DFT results

Q: What does DFT-PBEsol give for Fe3CoNi4 in R3m?
A: The formation energy is 0.03 eV per atom.

Q: What does DFT-HSE06 give for a sheet of Bi2Sb2S3Te3?
A: The electron affinity is 4.86 eV.

Q: What does DFT-HSE06 give for LaScGa2 in P4/mmm?
A: The formation energy is -0.64 eV per atom.

Task: estimate the DFT-PBEsol result for the (001) surface of Mg2NF in I41/amd (10.0 Å film).
Answer: surface energy 0.93 J/m²